When the gas-phase reaction CoMe(CO)4 → Co(CO)4 + Me is calculated with ωB97M(2)//PBE0-D3(BJ) (remark: far from the other functionals), the bond dissociation enthalpy at 298 K is 231.1 kJ/mol. When the reaction C4H7O2* + H* → nPrCOOH at a full inhibitor layer of butanoic acid (bound by nPrCOOH + OH* → C4H7O2* + H2O; 4.5 per nm²) on amorphous Al2O3 with 7.2×10¹⁴ OH/cm² (lateral cell area: 1.11 nm²) is calculated with transition-state theory on HSE06-D3(BJ)//r²SCAN+rVV10 (remark: r2SCAN+rVV10 missed its lab check on layers' densities and losses; one patch of a glass that a learned potential made; the slab has a lower form), the Arrhenius activation energy of the forward reaction (250 °C) is 1.23 eV, the log10 of the rate constant of the forward reaction in s⁻¹ (250 °C) is 1.4 and the log10 of the reverse rate constant in s⁻¹ (250 °C) is 10.4. When an isolated neutral Ti–Fe atom pair (lowest electronic state found, relative to the separated-atom limit) is calculated with scalar-relativistic r²SCAN (remark: not checked against measurements), the interaction energy (0.2 Å apart) is 10646.8 eV, the interaction energy (0.25 Å apart) is 6530.4 eV, the interaction energy (0.3 Å apart) is 4177.8 eV, the interaction energy (0.35 Å apart) is 2801.4 eV, the interaction energy (0.4 Å apart) is 1967.0 eV and the interaction energy (0.45 Å apart) is 1434.3 eV. We ran r2SCAN meta-GGA on slip on (110) with slip vector [001] in cobalt aluminide (space group Pm-3m, #221) (stretched by 3% perpendicular to the plane, with the work term for that constant stress included) and found that its slip vector length is 2.823 Å. When an H atom (neighbours Ga at 1.92 Å (which has 4 O); nearest O at 2.11 and 2.18 Å) with the most spin in its sphere at interstitial H (charge 0; as H on metal; nearest metals Ga at 1.9 Å, Ga at 2.5 Å, In at 2.7 Å, Ga at 2.7 Å and In at 2.7 Å) in indium gallium oxide (amorphous, 1 In per 1 Ga) is calculated with HSE06 on r²SCAN geometries (remark: a learned potential made the glass; this form is never the stable one in HSE06), the isotropic ¹H hyperfine coupling is 1144 MHz, the principal ¹H hyperfine value (smallest in size) is 1139 MHz, the principal ¹H hyperfine value (middle in size) is 1143 MHz and the principal ¹H hyperfine value (largest in size) is 1150 MHz. We ran PBEsol at r²SCAN's lattice on the H–vacancy complex (H_i–V_Al) in aluminum nitride (charge 0, Cs symmetry, local vibrational mode: the 3rd highest of 3, a bend or wag of H across its bond to N) (remark: the ground state's spin is unsure) and found that its harmonic wavenumber is 919 cm-1. We ran r2SCAN meta-GGA on Ge-alloyed polar Pca2₁ Hf0.5Zr0.5O2 with Ge on 6.25% of cation sites (film orientation (001), biaxial strain +1%, alloy model: one Hf15Zr15Ge2O64 SQS, domain state: single, tensor axes: 1 = long axis, 3 = P direction from the fluorite reference) (remark: not checked against measurements) and found that its elastic constant C44 is 80 GPa, its elastic constant C55 is 36 GPa and its elastic constant C66 is 85 GPa. We ran r2SCAN meta-GGA on a regular In-O bond near the interface of amorphous SiO2 on amorphous InGaZnO4 (1.8 Å into the amorphous InGaZnO4 from interface 1, total charge 0, reaction: among the atoms of In-O + HF, a step that breaks In-O, In-O, Zn-O, Zn-F, Zn-O and O-H and forms In-O, In-F, Zn-O, Zn-O and O-H) (remark: one path at one site in one model; may include a change elsewhere in the stack; not checked against measurements) and found that its energy of the initial state relative to the neutral site alone and HF in the gas is -0.31 eV and its energy of the final state relative to the neutral site alone and HF in the gas is -0.39 eV. When gaseous MgMe2 (name: dimethylmagnesium) is calculated with binary-encounter-Bethe (BEB) theory on Hartree-Fock orbitals with an ωB97M-V threshold (remark: not checked against measurements), the electron-impact ionization rate coefficient (Maxwellian electrons, kT = 2 eV) is 4.3e-16 m³/s, the electron-impact ionization rate coefficient (Maxwellian electrons, kT = 3 eV) is 3e-15 m³/s, the electron-impact ionization rate coefficient (Maxwellian electrons, kT = 5 eV) is 1.7e-14 m³/s and the electron-impact ionization rate coefficient (Maxwellian electrons, kT = 10 eV) is 7.7e-14 m³/s. We ran DD-RSH-CAM on substitutional Ni on the Al site in YAl3N4 (space group Cm, #8) (atomically ordered alloy, substitution at the 2a Wyckoff site, 4 neighbouring N atoms, average site–N distance 1.96 Å) (remark: less sure for a partly filled d or f shell; an unsure finite-size correction; the carriers may be the host's own; a charge may not be stable; this method missed its lab check) and found that its transition level above valence band (+5/+4) is 0.43 eV and its transition level below conduction band (+5/+4) is 3.83 eV. When substitutional vanadium on the Ga site in gallium phosphide (charge-neutral, N↑ − N↓ = 2) is calculated with HSE06 (partly with r²SCAN force constants) + T-matrix and Boltzmann transport (remark: the same calculation in r2SCAN missed its lab check; leaves out scattering by the defect's spin or reorientation; from a small supercell, whose images affect the defect strongly), the lattice thermal conductivity at 300 K (1e17 defects/cm³) is 114 W/(m K), the lattice thermal conductivity at 300 K (1e18 defects/cm³) is 113 W/(m K), the lattice thermal conductivity at 300 K (1e19 defects/cm³) is 106 W/(m K), the lattice thermal conductivity at 300 K (1e20 defects/cm³) is 70.3 W/(m K) and the lattice thermal conductivity at 300 K (1e21 defects/cm³) is 29.2 W/(m K). We ran CCSD(T)//ωB97X-D3(BJ) on the gas-phase dissociative electron attachment e⁻ + ZrEt → Zr + C2H5⁻ (remark: not checked against measurements; a ground state's spin is unsure; an atom's spin-orbit lowering may be too small) and found that its thermochemical threshold energy at 0 K is 2.61 eV. We ran r²SCAN molecular dynamics on one impact of a neutral 15 eV He atom on adsorbate-free W(100) (incident along the normal, on a line that passes 1.86 Å from W at the top and 1.99 Å from W at the top, slab at 0 K) (remark: not checked against measurements; one trajectory, not a mean) and found that its kinetic energy of the reflected He is 11.31 eV, its share of its energy that the reflected He keeps is 75.4 %, its exit angle of the reflected He (from the normal) is 37 degrees and its scattering angle of the reflected He (from its incident direction) is 143 degrees. When the Cr–Al complex (Cr_i–Al_Si) in silicon (charge 0, spin 5/2, about C3v symmetry, nucleus: Si with 4 Si at 2.35 to 2.36 Å, 4.56 Å from the atom with the most spin, mean of 3 alike) is calculated with HSE06 hybrid DFT (remark: the isotropic part lacks core polarization), the isotropic ²⁹Si hyperfine coupling a is -2.90 MHz and the axial ²⁹Si hyperfine coupling b (A∥ = a + 2b) is -0.20 MHz. When the cross-layer W_SeV_Se complex in suspended monolayer 2H-WSe2 is calculated with r²SCAN+rVV10 (remark: such values missed their lab check), the transition level above valence band (+2/+1) is -0.60 eV, the transition level below conduction band (+2/+1) is 2.30 eV, the transition level relative to the vacuum level (+2/+1) is -5.94 eV, the transition level above valence band (+1/0) is 0.22 eV, the transition level below conduction band (+1/0) is 1.48 eV and the transition level relative to the vacuum level (+1/0) is -5.12 eV. When the gas-phase reaction Zr(NMe2)4(thf) → Zr(NMe2)4 + THF (thf: tetrahydrofuran) is calculated with PBE0-D3(BJ) (remark: not checked against measurements), the bond dissociation enthalpy at 298 K is 46.6 kJ/mol and the reaction entropy at 298 K and 1 bar is 186 J/(mol K). We ran ωB97M-V/SMD//B3LYP-D4 on Zr–O bond breaking mediated by two HF in the ZrO2 model compound Zr(OH)3-OZr(OH)3 in water (pathway with the new ligand coordinating to the metal first, 3 additional explicit waters, preformed etchant complex at 1 mol/L) (remark: this method missed its lab check; includes the metal's uptake of water; the metal may hold too few waters; forms with a further bridge, which can be much lower, were left out) and found that its Gibbs energy of the third intermediate relative to the separated reactants (with the bond whole and a new group other than water on the metal, 25 °C) is -140.2 kJ/mol, its Gibbs energy of the fourth transition state relative to the separated reactants (Zr-O breaks, 25 °C) is -132.9 kJ/mol and its Gibbs energy of the product complex relative to the separated reactants (25 °C) is -137.5 kJ/mol. When Mo(CO)6 adsorbed on SiO2 (amorphous, dried, strained exposed Si, 1.4 free OH/nm²) (lateral cell area: 1.45 nm²) is calculated with r²SCAN+rVV10 (remark: one patch of a glass that a learned potential made; the slab has a lower form), the shortest distance from the molecule's O to the surface's Si is 3.15 Å and the net Bader charge of the adsorbed molecule is -0.02 e. We ran LC-ωPBE-D3(BJ)/SMD//B3LYP-D4 on the aqueous oxidation of the Si-Si bond of SiH2(OH)-SiH2F (a cluster model of silicon) by H2O2 (3 further explicit waters, etchant at 1 mol/L, multistep oxidation) (remark: this method missed its lab check) and found that its Gibbs energy of the reactant complex relative to the separated reactants (25 °C) is 19.3 kJ/mol, its Gibbs energy of the intermediate relative to the separated reactants (with the bond whole, 25 °C) is 30.7 kJ/mol, its Gibbs energy of the second transition state relative to the separated reactants (Si-O forms, Si-Si breaks, O-O breaks and 2 H transfers, 25 °C) is 83.5 kJ/mol and its Gibbs energy of the product complex relative to the separated reactants (25 °C) is -542.7 kJ/mol. When the aqueous equilibrium [Cu(H2O)4]⁺ + C5H8NO2⁻ ⇌ [Cu(C5H8NO2)(H2O)] + 3 H2O (ligand, in any protonation state: L-prolinate) is calculated with r²SCAN-D4/SMD//B3LYP-D4 with 12 explicit outer waters (remark: the same calculation in ωB97M-V/SMD missed its lab check; the method's mean absolute error on like measurements is 1.9 log units), the log10 of the binding constant at 25 °C is 6.6. We ran harmonic transition-state theory on optB88-vdW//rev-vdW-DF2 on the reaction CH3C(C)O* + O* → CH2C(C)O* + OH* on Ru(10-15) (remark: the same calculation in rev-vdW-DF2 missed its lab check on barriers) and found that its log10 of the forward rate constant in s⁻¹ (200 °C, per site at unit coverages) is 0.1, its log10 of the forward rate constant in s⁻¹ (300 °C, per site at unit coverages) is 2.3, its log10 of the forward rate constant in s⁻¹ (400 °C, per site at unit coverages) is 3.9 and its log10 of the backward rate constant in s⁻¹ (300 °C, per site at unit coverages) is 3.1. When the bound H–vacancy pair, with the vacancy on the Ti site, in titanium carbide (space group Fm-3m, #225) is calculated with r2SCAN meta-GGA (remark: not checked against measurements; the lone vacancy reconstructs, with host C displaced off the lattice sites), the log10 of the vacancies per host atom needed to trap half of the H (100 °C) is -25.8, the log10 of the vacancies per host atom needed to trap half of the H (400 °C) is -14.3 and the log10 of the vacancies per host atom needed to trap half of the H (800 °C) is -9.1. We ran r2SCAN meta-GGA on an O atom (bonded to 3 In and 1 Zn; 3.40 Å from the defect) at an O vacancy holding one H (charge -1; as H on metal; the missing O was bonded to 1 Ga and 2 Zn; nearest metals In at 1.6 Å, In at 1.8 Å, Zn at 1.9 Å, Zn at 3.5 Å and In at 3.6 Å) in non-crystalline In–Ga–Zn oxide with [In]:[Ga]:[Zn] = 5:1:3 (remark: not checked against measurements; a learned potential made the glass; it may ionize in a larger cell; metals trap two of the electrons, and in HSE06 such forms are almost never as stable as charge +1; without the cell's charged background, about 0.2 eV higher per unit of positive charge; with the core hole its sign may differ) and found that its initial-state O 1s binding-energy shift (relative to its element's mean in the defect-free film) is 0.16 eV and its initial-state O 1s binding-energy shift (relative to the same atom without the defect) is -0.05 eV. We ran a collision-limit estimate on CCSD(T)//PBE0-D3(BJ) on the gas-phase reaction PbBr → Pb + Br (remark: not checked against measurements; spin-orbit coupling is treated only roughly) and found that its log10 of an upper bound on the high-pressure rate constant in s⁻¹ (200 °C) is -14.5, its log10 of an upper bound on the high-pressure rate constant in s⁻¹ (300 °C) is -9.6 and its log10 of an upper bound on the high-pressure rate constant in s⁻¹ (400 °C) is -6.1.